Computed values

YPdGeSi [Cmcm], +0.5% biaxial strain in the (010) plane by WC -> calculated E_g 0.00 eV
Mg3Cu2Mn3 [Immm, #71] by PET-OMat-S (machine-learned potential) (remark: without LO-TO splitting) -> top zone-centre optical mode 308 cm^-1
Al5Ni4Ta [P4/mmm, #123] by PBEsol -> C33 225.3 GPa, C44 127.1 GPa, Poisson's ratio (Voigt–Reuss–Hill average) 0.289, longitudinal wave speed c_L in a polycrystal 6.270 km s⁻¹, S-wave velocity of the polycrystalline material 3.413 km s⁻¹, Debye temperature (elastic) 486.9 K
ZnIn4S3 [P2/c, #13] by PET-OMAD-S (machine-learned potential) -> softest optical mode frequency at q = 0 (negative if unstable) 35.18 cm^-1
SnTa4C2As [P-6m2, #187], biaxial ε_∥ = +2.4%, (0001) plane by HSE06 -> volume per atom 15.2 Å3/atom
Hf3TiRh4Si4 [Cc] by PET-OMAD-S (machine-learned potential) -> enthalpy of formation -1.10 eV per atom
In4AgPt2 [R-3m, #166] by HSE06 -> incompressibility 76 GPa
Gd3SbO3 [C2/m, #12] by HISS (remark: not the ground state) -> magnetic moment 3.00 μ_B/atom
Ge3SeTe2 [P3m1, #156] by rev-vdW-DF2 -> Debye temperature (elastic) 237.7 K
CsNiF3 [Pm-3m] by PBEsol+U (remark: not the ground state) -> magnetic moment 0.41 μ_B/atom; vs lab value: CsNiF3 (phase not stated): saturation moment per atom 0.12 μB (4.2 K, not the form ordering near 2.7 K)
Al2MnV [P4/mmm, #123], biaxial ε_∥ = -3%, (001) plane by PBEsol -> magnetic moment 0.65 μ_B/atom
Nb2La2BaO9 [I4/mmm, #139], +1% axial strain along [100] at fixed cross-section by r2SCAN -> calculated E_g 1.94 eV